crystal	space group	system	functional	formation energy of a surface O vacancy [eV]
Ca3Mn2O7	Cmc21	element: O	DFT-r2SCAN	3.15
Y3Fe5O12	Ia-3d	-	r2SCAN+U	1.73
M-type hexaferrite LaFe12O19	-	element: O, face: (1 0 0)	r2SCAN+U	1.96
MgAlBO4	Pnma, No. 62	-	DFT-r2SCAN	6.14
Li4Mo3O8	C2	-	r2SCAN+U	4.28
CaVO2	R-3m	element: O, u: V 3	r2SCAN+U with 3 eV on V	6.25
Cs2V5O13	I4mm, No. 107	-	r2SCAN+U	2.09
AgFeV2O7	P-1, No. 2	-	r2SCAN+U	2.22
InWO4	Cmmm	-	r2SCAN+U	4.19
orthorhombic Y2Mo3O12	Pbcn, No. 60	-	r2SCAN+U	4.06
CeTeO5	C2/c, No. 15	-	DFT-r2SCAN	0.77
ZnMnSi2O6	C2/c, No. 15	element: O, face: (1 1 0)	r2SCAN+U	5.20
Ni2SiO4	Fd-3m	-	r2SCAN+U	3.57
spinel ZnIn2O4	-	-	DFT-r2SCAN	2.54
Mg2VO3	Immm, No. 71	element: O	r2SCAN+U	6.27
Gd2MoO6	I41/acd	element: O	r2SCAN+U	3.33